DFT results

According to DFT (r2SCAN), Mg<sub>4</sub>NbRh<sub>4</sub>Ga [Cmmm] has a shear modulus of 57 GPa and a Young's modulus of 143 GPa.
According to DFT (r2SCAN), Sc6AsS5 [C2/m] has a shear modulus of 60 GPa and a Young's modulus of 150 GPa.
At the DFT (PBEsol) level, La<sub>5</sub>Se<sub>2</sub>S<sub>5</sub> [C2/m] shows a shear modulus of 29 GPa and a Young's modulus of 77 GPa.
At the DFT (PBEsol) level, CeThO<sub>4</sub> [R-3m] shows a shear modulus of 86 GPa and a Young's modulus of 226 GPa.